Calculated properties

Q: What does r2SCAN+rVV10 give for Sn3PoSe8 (No. 166)?
A: The theoretical band gap is 0.35 eV.

Q: What does DFT-r2SCAN give for CrMnRhGa (No. 216)?
A: The electrons per atom (filled shells, Cr 3d) is 5.0, the band centre from the Fermi level (filled shells, Cr 3d) is -2.43 eV, the electrons per atom (filled shells, Mn 3d) is 5.5, the band centre from the Fermi level (filled shells, Mn 3d) is -3.06 eV, the electrons per atom (filled shells, Rh 4d) is 8.4 and the band centre from the Fermi level (filled shells, Rh 4d) is -2.99 eV.

Q: What does DFT-r2SCAN give for La2AgSi3 (No. 69)?
A: The interband ε2 (0.5 eV) is 47, the interband ε2 (0.75 eV) is 24, the interband ε2 (1 eV) is 22, the interband ε2 (1.25 eV) is 22, the interband ε2 (1.5 eV) is 22 and the interband ε2 (2 eV) is 19.

Q: What does DFT-r2SCAN give for Pd2Pt3B2 (No. 12)?
A: The reflectance (450 nm) is 47 %, the reflectance (550 nm) is 52 %, the reflectance (633 nm) is 56 % and the reflectance (650 nm) is 58 %.

Q: What does DFT-r2SCAN give for Cs2RbInF6 (Fm-3m)?
A: The nearest neighbours (In–F) is 2.08 Å, the nearest neighbours (Rb–F) is 2.65 Å and the nearest neighbours (Cs–F) is 3.36 Å.

Task: estimate the DFT-r2SCAN result for Sc4IrAu2 (No. 166).
Answer: interband ε2 (3 eV) 8.4 and interband ε2 (5 eV) 6.6

Task: estimate the r2SCAN+U result for NiSn2F6 (No. 15) (remark: elastically unstable).
Answer: elastic constant (C46) -6.9 GPa

Q: What does r2SCAN+rVV10 give for RbTaBr6 (F-43m)?
A: The formation energy is -1.31 eV per atom.

Task: estimate the DFT-r2SCAN result for HfTiSbP (No. 186).
Answer: wavelength (dip in reflectance) 490 nm and reflectance (dip in reflectance) 43 %

Q: What does DFT-r2SCAN give for Ba6Ca5 (No. 71)?
A: The nearest neighbours (Ba–Ca) is 3.93 Å and the nearest neighbours (Ca–Ca) is 3.94 Å.

Task: estimate the r2SCAN+rVV10 result for Fr2SnBrCl5 (No. 107).
Answer: electron mass (in the ab plane) 0.60 m_e and electron mass (along c) 0.50 m_e

Task: estimate the DFT-r2SCAN result for Rb2SbO(OH)5 (P-1).
Answer: mean Bader basin volume (Rb) 24.6 Å³, mean Bader basin volume (Sb) 9.2 Å³, mean Bader basin volume (O) 16.3 Å³ and mean Bader basin volume (H) 2.0 Å³

Q: What does DFT-r2SCAN give for NaSrVO4 (P21/c)?
A: The electron density of states mass is 19 m_e, the effective density of conduction states at 300 K is 2e+21 per cm³, the distance to the next conduction band is 0.00 eV, the hole mass is 4.3 m_e, the hole density of states mass is 4.4 m_e and the effective density of valence states at 300 K is 2.3e+20 per cm³.

Q: What does DFT-r2SCAN give for MgAg4Ga3 (No. 12)?
A: The interband ε2 (3 eV) is 6.4 and the interband ε2 (5 eV) is 3.4.

Task: estimate the r2SCAN+rVV10 result for InUS4 (No. 10).
Answer: electron mass (along a) 10 m_e

Task: estimate the r2SCAN+U result for Ba2MnCrO6 (No. 12).
Answer: volume 13.7 Å³ per atom

Q: What does DFT-HSE06 give for BaAgAuSb2 (No. 129)?
A: The theoretical band gap with spin-orbit coupling is 0.00 eV.

Q: What does r2SCAN+U give for Na4Fe3AlO8 (No. 1)?
A: The theoretical band gap is 3.62 eV.

Task: estimate the r2SCAN+rVV10 result for KPaS2 (No. 166).
Answer: band centre from the Fermi level (filled shells, S 3p) -4.22 eV

Task: estimate the DFT-r2SCAN result for Zr2Fe3Ni (No. 194).
Answer: width of hyperbolic range 0.00 eV and mean interband ε2 from 800 to 2500 nm 58

Task: estimate the DFT-r2SCAN result for Sr2RhGe2 (No. 12).
Answer: unscreened plasma energy of free electrons 2.59 eV, least unscreened plasma energy over polarisations 1.67 eV, lowest plasmon 12.80 eV, sunlight absorbed by an opaque piece 54 %, daylight through a 10 nm film 34 % and width of hyperbolic range 0.00 eV

Task: estimate the r2SCAN+rVV10 result for In7Bi3 (Cmmm).
Answer: interband ε2 (3 eV) 10 and interband ε2 (5 eV) 2.2

Q: What does DFT-r2SCAN give for Rb2PaO4 (No. 139)?
A: The nearest neighbours (Pa–O) is 2.01 Å and the nearest neighbours (Rb–O) is 2.85 Å.

Q: What does r2SCAN+rVV10 shifted to the HSE06 gap give for BaSrMnTe3 (Cmcm)?
A: The theoretical onset above band gap is 0.48 eV, the onset of direct absorption at 10 per μm is 2.84 eV, the direct absorption at 589 nm is 0.00 per μm and the efficiency of an ideal solar cell 0.5 μm thick by direct absorption is 10.5 %.